DFT results

| crystal | symmetry | system | functional | computed band gap [eV] | measured |
|---|---|---|---|---|---|
| SiO$_2$ (silicon(IV) oxide) | #64 | +0.5% uniaxial strain along [010] | HSE06@PBE | 7.19 | unstrained SiO2 (quartz, P3121): band gap = 9.0 eV (approximate) |
| Na$_2$Ge$_2$Se$_5$ | #63 | -2.4% uniaxial strain along [010] | DFT-HSE06 | 2.60 | - |
| sodium lithium tin arsenide NaLiSn$_4$As$_4$ | #10 | -1.6% biaxial strain in the (001) plane | DFT-PBE | 0.00 | - |
| SiGe | Ama2 | +1.5% shear strain between [001] and [010] | GW (G0W0@PBE) | 0.77 | Si0.5Ge0.5 (alloy, amorphous): optical gap = 1.45 eV (film, hydrogenated a-Si,Ge:H, about 50 at.% Ge, glow discharge, Tauc plot) |